Formula & Symmetry & Case & Theory & Result \\
\hline
Fe$_2$Si & P6$_3$/mmc & - & LDA & net magnetic moment μ 0.83 Bohr magnetons per atom \\
HfSSe & R3m & -1% [1-100] uniaxial strain & PET-MAD-S 1.6 (machine-learned potential) & E(ε) − E(0) 0.659 meV/atom; uniaxial stress σ (positive in tension) -0.815 GPa \\